DFT results

| formula | system | functional | remark | result |
|---|---|---|---|---|
| vacuum-separated ZrO₂ (001) slab containing 6 cation planes and constructed from the non-centrosymmetric orthorhombic structure (space group Pca2_1) | polarization along c, 1×2 surface cell, positive and negative polar surfaces bearing 2 OH⁻ and 2 H⁺ respectively, Lu-doped (2 on Zr sites, with 1 O vacancy, per 53 Å² cell), dopants in the surface cation layer on the negative side | r2SCAN+rVV10 | not checked against measurements | solution energy of lutetium for host + bixbyite Lu₂O₃ → Lu-doped host + monoclinic ZrO₂ -0.149 eV per Lu |
| unsupported 6-cation-layer Hf₀.₅Zr₀.₅O₂ (101) slab cleaved from the tetragonal P42/nmc phase | indices based on a 3.6 × 3.6 × 5.2 Å cell, Hf/Zr alternating planes, bare surfaces, 2 Lu at Hf sites with 1 V_O per 45 Å² cell, dopants in the central layers | LDA on r2SCAN+rVV10 geometries | not checked against measurements; the doped film is only metastable; includes a rearrangement of a face | solution energy of lutetium for host + bixbyite Lu₂O₃ → Lu-doped host + monoclinic HfO₂ -0.083 eV per Lu; magnitude of the doping-induced change in the vacuum-level step 0.38 eV |